According to HSE06 on r2SCAN geometries, an O atom (bonded to 1 In and 2 Ga at 1.86 to 2.22 Å) in non-crystalline In–Ga–Zn oxide with [In]:[Ga]:[Zn] = 1:2:1 (sample 2, generated by quenching, no defect introduced) (remark: such values missed their lab check; a learned potential made the glass) has a quadrupole coupling C_Q of ¹⁷O of 4.92 MHz.

At the r2SCAN+rVV10 level, a neutral Al atom on Ga's site in H-covered GaN(0001)-2×2 with N adatoms (1.05 nm² cell) shows a Bader charge of the Al atom (in the top atomic layer (a covered site)) of 2.46 e, a Bader charge of the Al atom (in the top atomic layer (a site that bears an adatom)) of 2.47 e, a Bader charge of the Al atom (in the third atomic layer) of 2.50 e and a Bader charge of the Al atom (in the fifth atomic layer) of 2.50 e.

At the rev-vdW-DF2 level, Ag in place of one Si atom 2.1 Å below the Ru/Si-terminated CsCl-type RuSi(110) surface (remark: this method missed its lab check on pure metals) shows a substitution energy (Ag taken from solid Ag, Si returned to solid Si) of 3.05 eV and a segregation energy (from the like site 4.2 Å deep, negative if this site is favored) of 0.20 eV.

According to r2SCAN+rVV10 in VASP, adsorbed MoOCl4 on clean NiAl(110) (intact molecule, surface coverage 1.08 nm^-2) (remark: this method missed its lab check; at best metastable, as a reacted form is lower in r2SCAN+rVV10) has an adsorption energy (negative if bound) of -3.24 eV.

According to LAK on r2SCAN geometries, an O atom (bonded to 2 Ga and 2 Zn; 3.20 Å from the defect) at an O vacancy holding one H (charge +1; as H on metal; the missing O was bonded to 3 Ga and 1 Zn; nearest metals Ga at 1.8 Å, Ga at 2.2 Å, Ga at 2.3 Å, Zn at 2.3 Å and Ga at 2.9 Å) in amorphous In-Ga-Zn oxide (In:Ga:Zn = 1:3:2) (remark: such values missed their lab check; a learned potential made the glass) has a quadrupole coupling C_Q of ¹⁷O of -1.96 MHz.

At the PBEsol on HSE06 geometries level, a carbon atom occupying an aluminum lattice site in α-Al2O3 (space group R-3c) (charge 0, spin 1/2, about C3 symmetry, nucleus: Al with 6 O at 1.76 to 2.19 Å, 2.95 Å from the atom with the most spin, mean of 3 alike) shows a net spin on the atom (in its Voronoi cell) of 0.004 electrons.

At the r2SCAN-D4//ωB97X-D3(BJ) level, the reaction RhH(CO)(g) → Rh(CO)(g) + H(g) (remark: not checked against measurements) shows a bond dissociation energy at 0 K of 2.92 eV.

At the transition-state theory on optB88-vdW//r2SCAN+rVV10 level, bis(ethylcyclopentadienyl)ruthenium adsorbed on non-crystalline HfO2 with 6.7 surface OH groups per square nanometer (surface cell area 1.19 nm²) (remark: not checked against measurements; crowded by its periodic images; one patch of a glass that a learned potential made) shows a Arrhenius activation energy of molecular desorption (250 °C) of 1.43 eV, a log10 of the rate constant of molecular desorption in s⁻¹ (150 °C) of 0.5, a log10 of the rate constant of molecular desorption in s⁻¹ (250 °C) of 3.8, a log10 of the rate constant of molecular desorption in s⁻¹ (350 °C) of 6.0 and a log10 of the rate constant of molecular desorption in s⁻¹ (450 °C) of 7.6.

According to r2SCAN, an O atom (bonded to 3 In and 1 Zn; 3.59 Å from the defect) at interstitial H (charge -1; as a hydroxyl; nearest metals Ga at 2.4 Å, Zn at 2.5 Å, Zn at 2.6 Å, In at 2.7 Å and In at 2.8 Å) in non-crystalline InGaZnO4 formed by cooling at 3 kelvin per picosecond (remark: such values missed their lab check; a learned potential made the glass; metals trap two of the electrons, and in HSE06 such forms are almost never as stable as charge +1; includes a lasting rearrangement of the glass) has a quadrupole coupling C_Q of ¹⁷O of 3.98 MHz and a field-gradient asymmetry η of 0.12.

At the r2SCAN level, H trapped at a vacancy of Al in V2AlC (space group P63/mmc) (remark: not checked against measurements) shows a log10 of the vacancies per host atom needed to trap half of the H (100 °C) of -14.9, a log10 of the vacancies per host atom needed to trap half of the H (400 °C) of -8.4 and a log10 of the vacancies per host atom needed to trap half of the H (800 °C) of -5.4.

According to scalar-relativistic ωB97M-V, an isolated pair of neutral S and Ga atoms (lowest electronic state found, relative to the separate atoms) (remark: not checked against measurements) has an interaction energy (0.2 Å apart) of 9370.2 eV, an interaction energy (0.25 Å apart) of 5838.9 eV, an interaction energy (0.3 Å apart) of 3775.0 eV, an interaction energy (0.35 Å apart) of 2540.5 eV, an interaction energy (0.4 Å apart) of 1783.0 eV and an interaction energy (0.45 Å apart) of 1300.0 eV.

At the ωB97M-V//r2SCAN+rVV10 level, the reaction Mo(CO)6 → Mo(CO)5* + CO at a full inhibitor layer of pivalic acid (bound by tBuCOOH + OH* → C5H9O2* + H2O; 2.8 per nm²), less one molecule per cell, on amorphous SiO2 with 4.1 OH per nm² (1.45 nm² cell) (remark: not checked against measurements; one patch of a glass that a learned potential made; the slab has a lower form) shows a transition-state energy (relative to the separated reactants) of 0.59 eV, an activation barrier (from the adsorbed state) of 1.31 eV, a shift of the transition-state energy by the inhibitor (inhibited less uninhibited surface, each at its best site) of 0.37 eV, a reaction energy (from the separated reactants to the adsorbed products) of 0.16 eV and a reaction energy (from the separated reactants to the separated products) of 0.43 eV.

According to HSE06 on r2SCAN geometries, an O atom (bonded to 2 In and 1 Ga; 3.92 Å from the defect) at interstitial H (charge +1; as a hydroxyl; nearest metals Zn at 2.3 Å, In at 2.5 Å, Zn at 2.6 Å, In at 2.6 Å and In at 2.8 Å) in amorphous In-Ga-Zn oxide (In:Ga:Zn = 2:2:1) (remark: such values missed their lab check; a learned potential made the glass) has a quadrupole coupling C_Q of ¹⁷O of 6.14 MHz.

According to ωB97M-V//ωB97X-D3(BJ), the gas-phase dissociation ZnMe(NEt2)⁺ → Zn(NEt2) + CH3⁺ (remark: not checked against measurements) has a dissociation energy at 0 K of 5.87 eV.

According to RPBE + Boltzmann transport, Heusler LuCu2In (remark: the same calculation in r2SCAN missed its lab check) has a phonon-limited resistivity at 295 K of 15.0 μΩ cm, a phonon-limited resistivity at 373 K of 19.1 μΩ cm and a phonon-limited resistivity at 673 K of 34.0 μΩ cm.

At the RPBE//r2SCAN+rVV10 level, the reaction GeH3* → GeH2* + H* (decomposition of an adsorbed fragment; the group's H moves to a surface Si atom that is three or more bonds from its site, and its Ge atom bonds to a surface P atom that is two bonds from its site) at the two atoms of one dimer (Si-GeH3 and Si-H) on otherwise bare Si(001)-2×1 with one P atom in the nearest like top site that isn't bonded to the site (2.36 nm² supercell) (remark: not checked against measurements; a bare dimer is flat rather than buckled in some state) shows a reaction energy of -0.03 eV and a reaction energy (to the product, at the best site found) of -0.84 eV.

At the rev-vdW-DF2//r2SCAN+rVV10 level, H-covered Ir(111) at a coverage of 3.9 H atoms/nm², starting from the clean surface (0.76 nm² supercell) (remark: r2SCAN+rVV10 missed its lab check on level shifts) shows a work function of 5.66 eV and a change in work function from the unmodified surface of -0.11 eV.

According to PBEsol on r2SCAN geometries, the coherent twin boundary on (111) in CdTe (space group F-43m) (a rotation twin, with 10×10²⁰ free holes per cm³) (remark: not checked against measurements) has a fault energy of 6.7 mJ/m².

According to optB88-vdW//rev-vdW-DF2, conversion of the ring substituent C(CH3)2 to C(CH2)(CH3) in adsorbed cyclo[C(C(CH3)2)CHCHC(CH2)CHCH], with release of H* onto Ru(0001) (remark: not checked against measurements) has a reaction energy (each species adsorbed separately) of -0.34 eV.

At the HSE06 level, a phosphorus atom occupying a silicon lattice site in orthorhombic Si2N2O (space group Cmc21) (charge -2, spin 1/2, about C1 symmetry, nucleus: Si with 1 O at 1.63 Å and 3 N at 1.72 to 1.76 Å, 3.13 Å from the atom with the most spin) (remark: this charge is never the stable one; the isotropic part lacks core polarization) shows a principal ²⁹Si hyperfine value (smallest in size) of -9.88 MHz, a principal ²⁹Si hyperfine value (middle in size) of -10.3 MHz and a principal ²⁹Si hyperfine value (largest in size) of -14.4 MHz.

According to r2SCAN on r2SCAN+rVV10 geometries, the reaction Si-Si + HF → Si-F + H-Si of one molecule with one Si-Si bond in hydrogenated amorphous silicon-carbon alloy (a-SiC:H) with 42 at.% H (model composition Si40C44H60) (for cleavage of one 2.4 Å bond chosen for its low TS energy, with attack on Si bound to 3 C and 1 Si, the leaving-group Si joined to 3 C and 1 Si at 96°, 101° and 118° to the cleaved bond) (remark: barely checked against measurements; the glass is a bond-switching model; other bonds change too; probably about 0.2 eV too low, to judge by coupled cluster on molecules) has a transition-state energy (relative to the free gas and the empty glass) of 0.82 eV and an activation barrier (from the molecule's lowest state beside the bond) of 1.09 eV.

At the PBE0-D3(BJ)//ωB97X-D3(BJ) level, the electron-induced loss of a singly charged chlorine cation from gas-phase GaCl2 leaving neutral GaCl and 2 free electrons (remark: not checked against measurements) shows a thermochemical threshold energy at 0 K of 15.08 eV.

According to r2SCAN ΔSCF on HSE06 geometries, an added F atom (bonded to 1 Si at 1.59 Å; 1.1 Å into the amorphous SiO2 from the interface) at a Si dangling bond (backed by three C) with added F (charge 0; 0.3 Å into the amorphous SiO2 from the interface) in a stack of SiO2 on (1-100) 4H-SiC (remark: atoms' shifts narrowly missed their lab check; one small model of the interface) has a core-level F 1s binding energy (from the valence band maximum of 4H-SiC, calibrated to one measured line) of 684.62 eV.

According to rev-vdW-DF2, CH3N(CH3)CHCHN(CH3)CH3 on Co(0001) (remark: this method missed its lab check on binding energies) has a harmonic free energy of adsorption at 10 Pa (200 °C) of -0.44 eV, a harmonic free energy of adsorption at 10 Pa (300 °C) of -0.13 eV and a harmonic free energy of adsorption at 10 Pa (400 °C) of 0.18 eV.

At the r2SCAN level, a Zn atom (neighbours O at 1.89, 1.89, 1.97 and 2.27 Å; nearest metal Zn at 2.52 Å; 2.69 Å from the defect) at an O vacancy (charge +1; the missing O was bonded to 1 Ga and 3 Zn; nearest metals Ga at 1.7 Å, Zn at 1.9 Å, Zn at 2.2 Å, Zn at 2.7 Å and Zn at 3.3 Å) in Ga-Zn-O in the amorphous phase (Ga:Zn at. ratio 1:5) (remark: a learned potential made the glass; the structure isn't a minimum in HSE06; this form is never the stable one in HSE06) shows a net s spin on the atom (in its PAW sphere) of -0.002 electrons, a net p spin on the atom (in its PAW sphere) of -0.002 electrons and a net d spin on the atom (in its PAW sphere) of 0.002 electrons.

At the LC-ωPBE-D3(BJ)/SMD//B3LYP-D4 level, the aqueous cleavage of the Zr-O bond of Zr(OH)3-OZr(OH)3 (a cluster model of ZrO2) by HO2⁻ (keeping its O-O bond) (3 further explicit waters, etchant at 1 mol/L, a path on which the metal first binds the new group) (remark: this method missed its lab check; the change with temperature is unreliable; the metal has fewer neighbors than in many solids, so may react far more easily than its film; the metal may hold too few waters; ωB97M-V's barriers on metals are below measured ones; forms with a further bridge, which can be much lower, were left out) shows a log10 of the Eyring rate per bond in s⁻¹ (80 °C, 1 mol/L of etchant) of 5.0.

According to rev-vdW-DF2//r2SCAN+rVV10, the reaction HfCp(NMe2)3 → Hf(C5H5)(NMe2)2* + NMe2* (HfCp(NMe2)3 = (cyclopentadienyl)tris(dimethylamido)hafnium) at a full inhibitor layer of CF3COOH (bound by CF3COOH → C2O2F3* + ½ H2; 6.1 per nm²) on Cu (111), bare (surface cell area 1.48 nm²) (remark: not checked against measurements; a lower path may exist; from a constrained structure, not a true saddle; the inhibitors move aside, over an unknown barrier) has a transition-state energy (relative to the separated reactants) of 5.40 eV and a shift of the transition-state energy by the inhibitor (inhibited less uninhibited surface, each at its best site) of 5.59 eV.

According to r2SCAN on r2SCAN+rVV10 geometries, a surface O atom (bonded to Si, and to Hf of the adsorbate; level with the adsorbate-free surface's top heavy atom) beside the adsorbed product of the step O-H* + HfCl4 → O-HfCl3* + HCl on OH-terminated 4H-SiC(0001) (one OH per surface Si atom) (at a coverage of 1.02/nm²) (remark: an idealized termination; the product may have lower forms) has a Bader charge of O (ground state) of -1.44 e and a Bader charge of O (with the core hole, counting its charge) of -0.85 e.

At the PBEsol on r2SCAN geometries level, an aluminum atom occupying a molybdenum lattice site in orthorhombic MoN (space group Pnma) (remark: not checked against measurements; the perfect host can distort, which makes this less sure) shows a solution energy (against bulk Al and bulk Mo) of -0.26 eV.

At the r2SCAN level, rhombohedral Mo3S3Br (space group R-3) (structure optimized with r2SCAN) shows a mean Fermi velocity of 1.69 ×10⁵ m/s.

At the ωB97M-V//r2SCAN+rVV10 level, an inhibitor layer of aniline (bound by aniline → C6H6N* + H*, opening a bond of the surface) on Si(100)-(2×1), with one OH and one H on each dimer, and every OH on the same side of the row (1.18 nm² cell) (remark: r2SCAN+rVV10 missed its lab check on layers' densities and losses; this layer may not form) shows a saturation coverage (until sites run out or further molecules gain over 0.5 eV less than the first) of 2.5 molecules per nm².

According to HSE06, N_O in the TaN(001)/a-Al2O3/TaN(001) stack with 4.8 excess O per nm² (amorphous Al2O3 region, 8.8 Å away from the last atomic plane of the electrode at interface 1, bonded to 3×Al, 8.0×10¹³ cm⁻²) (remark: one site in one model; a lone defect's would differ; not checked against measurements) has a formation energy at the electrode's Fermi level (against N2 molecules and O2 molecules) of 4.29 eV.